Within r2SCAN+rVV10, monoclinic Na2HfSnSe4 (P2/m) is found to have a 5d-projected electron count per Hf site in the occupied bands of 2.6, a 5s-projected electron count per Sn site in the occupied bands of 1.9, a Sn 5s-band center vs. EF (occupied states) of -5.94 eV, a 5p-projected electron count per Sn site in the occupied bands of 1.7, a 4p-projected electron count per Se site in the occupied bands of 4.8 and a Se 4p-band center vs. EF (occupied states) of -3.57 eV.
Within r2SCAN meta-GGA, monoclinic Y8Pd2Cu (C2/m) is found to have a 4d-projected electron count per Y site in the occupied bands of 2.1, an Y 4d-band center vs. EF (occupied states) of -1.31 eV, a 4d-projected electron count per Pd site in the occupied bands of 9.2, a Pd 4d-band center vs. EF (occupied states) of -3.41 eV, a 3d-projected electron count per Cu site in the occupied bands of 9.7 and a Cu 3d-band center vs. EF (occupied states) of -3.00 eV.
Within r2SCAN meta-GGA, monoclinic LaAuOS (P2_1) is found to have a 5d-projected electron count per La site in the occupied bands of 1.3, a centre of gravity of the occupied La 5d states with respect to the top of the valence band of -3.25 eV, a 4f-projected electron count per La site in the occupied bands of 0.2, a centre of gravity of the occupied La 4f states with respect to the top of the valence band of -2.51 eV, a 5d-projected electron count per Au site in the occupied bands of 9.5 and a centre of gravity of the occupied Au 5d states with respect to the top of the valence band of -2.88 eV.
Within r2SCAN+rVV10, monoclinic KAmSiSe4 (P2_1) is found to have a 4p-projected electron count per Se site in the occupied bands of 4.6 and a centre of gravity of the occupied Se 4p states with respect to the top of the valence band of -2.19 eV.
Within r2SCAN meta-GGA, rhombohedral Y6WO12 (R-3) is found to have a 4d-projected electron count per Y site in the occupied bands of 1.2, a centre of gravity of the occupied Y 4d states with respect to the top of the valence band of -2.18 eV, a 5d-projected electron count per W site in the occupied bands of 3.0, a centre of gravity of the occupied W 5d states with respect to the top of the valence band of -4.33 eV, a 2p-projected electron count per O site in the occupied bands of 4.9 and a centre of gravity of the occupied O 2p states with respect to the top of the valence band of -1.77 eV.
rhombohedral BaPdPtGa (R3m) was studied in r2SCAN meta-GGA, where its 4s-projected electron count per Ga site in the occupied bands equals 1.4, its Ga 4s-band center vs. EF (occupied states) equals -6.76 eV, its 4p-projected electron count per Ga site in the occupied bands equals 2.3 and its Ga 4p-band center vs. EF (occupied states) equals -3.12 eV.
rhombohedral Cs4HgSb2 (R-3m) was studied in r2SCAN+rVV10, where its 5p-projected electron count per Sb site in the occupied bands equals 4.6 and its centre of gravity of the occupied Sb 5p states with respect to the top of the valence band equals -0.73 eV.
Within r2SCAN meta-GGA, tetragonal Co3P2 (P-4m2) is found to have a 3d-projected electron count per Co site in the occupied bands of 8.0, a Co 3d-band center vs. EF (occupied states) of -1.78 eV, a 3p-projected electron count per P site in the occupied bands of 3.6 and a P 3p-band center vs. EF (occupied states) of -4.99 eV.
tetragonal ScZrTi2Bi2 (I4mm) was studied in r2SCAN meta-GGA, where its 3d-projected electron count per Sc site in the occupied bands equals 2.0, its Sc 3d-band center vs. EF (occupied states) equals -1.69 eV, its 4d-projected electron count per Zr site in the occupied bands equals 3.3, its Zr 4d-band center vs. EF (occupied states) equals -1.85 eV, its 3d-projected electron count per Ti site in the occupied bands equals 3.0 and its Ti 3d-band center vs. EF (occupied states) equals -1.42 eV.
rhombohedral Pt2Te2Se (R-3m) was studied in r2SCAN+rVV10, where its 4p-projected electron count per Se site in the occupied bands equals 4.4 and its Se 4p-band center vs. EF (occupied states) equals -3.79 eV.
Within r2SCAN meta-GGA, hexagonal Hf6RhGa2 (P-62m) is found to have a 5d-projected electron count per Hf site in the occupied bands of 3.0, a Hf 5d-band center vs. EF (occupied states) of -1.73 eV, a 4d-projected electron count per Rh site in the occupied bands of 8.2, a Rh 4d-band center vs. EF (occupied states) of -3.47 eV, a 4s-projected electron count per Ga site in the occupied bands of 1.1 and a Ga 4s-band center vs. EF (occupied states) of -6.55 eV.
tetragonal Sc5Pt2Sb (I4/mcm) was studied in r2SCAN meta-GGA, where its 5p-projected electron count per Sb site in the occupied bands equals 4.1 and its Sb 5p-band center vs. EF (occupied states) equals -3.36 eV.
hexagonal Ba3Mn2HfO9 (P6_3/mmc) was studied in r2SCAN+U, where its 5p-projected electron count per Ba site in the occupied bands equals 5.9, its centre of gravity of the occupied Ba 5p states with respect to the top of the valence band equals -10.39 eV, its 3d-projected electron count per Mn site in the occupied bands equals 4.8, its centre of gravity of the occupied Mn 3d states with respect to the top of the valence band equals -3.65 eV, its 5d-projected electron count per Hf site in the occupied bands equals 1.9 and its centre of gravity of the occupied Hf 5d states with respect to the top of the valence band equals -3.03 eV.
tetragonal Ti3CrNi12 (P4/mmm) was studied in r2SCAN meta-GGA, where its 3d-projected electron count per Ti site in the occupied bands equals 3.0, its Ti 3d-band center vs. EF (occupied states) equals -2.95 eV, its 3d-projected electron count per Cr site in the occupied bands equals 5.1, its Cr 3d-band center vs. EF (occupied states) equals -2.31 eV, its 3d-projected electron count per Ni site in the occupied bands equals 8.8 and its Ni 3d-band center vs. EF (occupied states) equals -2.24 eV.
tetragonal Sc4Zn (I4/mmm) was studied in r2SCAN meta-GGA, where its 3d-projected electron count per Sc site in the occupied bands equals 1.9, its Sc 3d-band center vs. EF (occupied states) equals -0.96 eV, its 3d-projected electron count per Zn site in the occupied bands equals 9.9 and its Zn 3d-band center vs. EF (occupied states) equals -7.15 eV.
orthorhombic CaFe2Al10 (Cmcm) was studied in r2SCAN meta-GGA, where its 3d-projected electron count per Fe site in the occupied bands equals 7.1, its Fe 3d-band center vs. EF (occupied states) equals -1.85 eV, its 3p-projected electron count per Al site in the occupied bands equals 2.3 and its Al 3p-band center vs. EF (occupied states) equals -4.03 eV.
Within r2SCAN meta-GGA, Nd4N2Se3 (C2/c) is found to have a 5d-projected electron count per Nd site in the occupied bands of 1.7, a centre of gravity of the occupied Nd 5d states with respect to the top of the valence band of -2.21 eV, a 2p-projected electron count per N site in the occupied bands of 4.0, a centre of gravity of the occupied N 2p states with respect to the top of the valence band of -1.28 eV, a 4p-projected electron count per Se site in the occupied bands of 4.7 and a centre of gravity of the occupied Se 4p states with respect to the top of the valence band of -1.93 eV.
Within r2SCAN meta-GGA, cubic Cr2MnFe (F-43m) is found to have a 3d-projected electron count per Cr site in the occupied bands of 5.1, a Cr 3d-band center vs. EF (occupied states) of -2.56 eV, a 3d-projected electron count per Mn site in the occupied bands of 5.6, a Mn 3d-band center vs. EF (occupied states) of -3.09 eV, a 3d-projected electron count per Fe site in the occupied bands of 6.9 and a Fe 3d-band center vs. EF (occupied states) of -2.17 eV.
Within r2SCAN meta-GGA, tetragonal Y2ScAlO (P4/mmm) is found to have a 4d-projected electron count per Y site in the occupied bands of 2.1, an Y 4d-band center vs. EF (occupied states) of -2.16 eV, a 3d-projected electron count per Sc site in the occupied bands of 1.7, a Sc 3d-band center vs. EF (occupied states) of -1.93 eV, a 3p-projected electron count per Al site in the occupied bands of 2.5 and an Al 3p-band center vs. EF (occupied states) of -2.00 eV.
Within r2SCAN+rVV10, In3I2Cl (I4/mmm) is found to have a 5s-projected electron count per In site in the occupied bands of 1.9, a centre of gravity of the occupied In 5s states with respect to the top of the valence band of -3.60 eV, a 5p-projected electron count per In site in the occupied bands of 0.9, a 5p-projected electron count per I site in the occupied bands of 5.2, a centre of gravity of the occupied I 5p states with respect to the top of the valence band of -3.11 eV and a 3p-projected electron count per Cl site in the occupied bands of 5.4.
monoclinic Ti4C2O (C2/m) was studied in r2SCAN meta-GGA, where its 3d-projected electron count per Ti site in the occupied bands equals 2.8, its Ti 3d-band center vs. EF (occupied states) equals -2.74 eV, its 2p-projected electron count per C site in the occupied bands equals 3.3, its C 2p-band center vs. EF (occupied states) equals -3.74 eV, its 2p-projected electron count per O site in the occupied bands equals 4.9 and its O 2p-band center vs. EF (occupied states) equals -6.97 eV.
Within r2SCAN meta-GGA, Cs3LaTe2O9 (P63/mmc) is found to have a 5p-projected electron count per Cs site in the occupied bands of 5.9, a centre of gravity of the occupied Cs 5p states with respect to the top of the valence band of -6.12 eV, a 5d-projected electron count per La site in the occupied bands of 1.2, a centre of gravity of the occupied La 5d states with respect to the top of the valence band of -3.02 eV, a 4f-projected electron count per La site in the occupied bands of 0.2 and a centre of gravity of the occupied La 4f states with respect to the top of the valence band of -1.79 eV.
Within r2SCAN meta-GGA, orthorhombic Mg5Pd (Cmmm) is found to have a 4d-projected electron count per Pd site in the occupied bands of 9.7 and a Pd 4d-band center vs. EF (occupied states) of -3.16 eV.
Within r2SCAN meta-GGA, Hf3Rh2Ga3 (P-62m) is found to have a 5d-projected electron count per Hf site in the occupied bands of 2.9, a Hf 5d-band center vs. EF (occupied states) of -2.77 eV, a 4d-projected electron count per Rh site in the occupied bands of 8.3, a Rh 4d-band center vs. EF (occupied states) of -3.28 eV, a 4s-projected electron count per Ga site in the occupied bands of 1.1 and a Ga 4s-band center vs. EF (occupied states) of -6.62 eV.
Within r2SCAN+rVV10, Cs2HgF (C2/m) is found to have a 5p-projected electron count per Cs site in the occupied bands of 6.0, a Cs 5p-band center vs. EF (occupied states) of -10.54 eV, a 5d-projected electron count per Hg site in the occupied bands of 10, a Hg 5d-band center vs. EF (occupied states) of -7.67 eV, a 2p-projected electron count per F site in the occupied bands of 5.9 and a F 2p-band center vs. EF (occupied states) of -5.47 eV.
monoclinic KNa3WO5 (C2/m) was studied in r2SCAN meta-GGA, where its 3p-projected electron count per K site in the occupied bands equals 6.0, its centre of gravity of the occupied K 3p states with respect to the top of the valence band equals -11.87 eV, its 5d-projected electron count per W site in the occupied bands equals 3.2, its centre of gravity of the occupied W 5d states with respect to the top of the valence band equals -3.77 eV, its 2p-projected electron count per O site in the occupied bands equals 5.0 and its centre of gravity of the occupied O 2p states with respect to the top of the valence band equals -1.83 eV.
Within r2SCAN meta-GGA, tetragonal TaMnPd14 (P4/mmm) is found to have a 5d-projected electron count per Ta site in the occupied bands of 3.5, a Ta 5d-band center vs. EF (occupied states) of -3.53 eV, a 3d-projected electron count per Mn site in the occupied bands of 5.4, a Mn 3d-band center vs. EF (occupied states) of -2.98 eV, a 4d-projected electron count per Pd site in the occupied bands of 9.3 and a Pd 4d-band center vs. EF (occupied states) of -2.71 eV.
tetragonal NiC4N6 (P4_2/mnm) was studied in r2SCAN meta-GGA, where its 3d-projected electron count per Ni site in the occupied bands equals 8.2, its centre of gravity of the occupied Ni 3d states with respect to the top of the valence band equals -1.85 eV, its 2p-projected electron count per C site in the occupied bands equals 2.1, its centre of gravity of the occupied C 2p states with respect to the top of the valence band equals -4.95 eV, its 2p-projected electron count per N site in the occupied bands equals 3.8 and its centre of gravity of the occupied N 2p states with respect to the top of the valence band equals -4.25 eV.
trigonal HgGaSeCl (P3m1) was studied in r2SCAN+rVV10, where its 5d-projected electron count per Hg site in the occupied bands equals 10, its centre of gravity of the occupied Hg 5d states with respect to the top of the valence band equals -4.81 eV, its 4s-projected electron count per Ga site in the occupied bands equals 1.0, its centre of gravity of the occupied Ga 4s states with respect to the top of the valence band equals -8.30 eV, its 4p-projected electron count per Ga site in the occupied bands equals 1.7 and its 4p-projected electron count per Se site in the occupied bands equals 4.4.
monoclinic La6NiIr3 (P2_1/m) was studied in r2SCAN meta-GGA, where its 3d-projected electron count per Ni site in the occupied bands equals 8.9 and its Ni 3d-band center vs. EF (occupied states) equals -1.55 eV.
Within r2SCAN meta-GGA, Ca3Al2TiSi3O13F2 (P-1) is found to have a 3p-projected electron count per Al site in the occupied bands of 0.6, a centre of gravity of the occupied Al 3p states with respect to the top of the valence band of -4.77 eV, a 3d-projected electron count per Ti site in the occupied bands of 1.9, a centre of gravity of the occupied Ti 3d states with respect to the top of the valence band of -2.99 eV, a 3p-projected electron count per Si site in the occupied bands of 0.9 and a centre of gravity of the occupied Si 3p states with respect to the top of the valence band of -3.91 eV.
Within r2SCAN meta-GGA, BaAu3Ga (P4/nmm) is found to have a 4p-projected electron count per Ga site in the occupied bands of 2.8 and a Ga 4p-band center vs. EF (occupied states) of -3.09 eV.